Computed values

When MoV4Hf (space group F-43m, #216) is calculated with r²SCAN, the calculated energy band gap is 0.0 eV.
We ran r²SCAN on Ti2HgCaO6 (space group C2/c, #15) and found that its calculated energy band gap is 3.5 eV.
When BaNi9P5 (space group P63/mmc) is calculated with r²SCAN, the calculated energy band gap is 0.0 eV.
When TlSc(BO3)2 (space group R-3) is calculated with r²SCAN, the calculated energy band gap is 2.9 eV.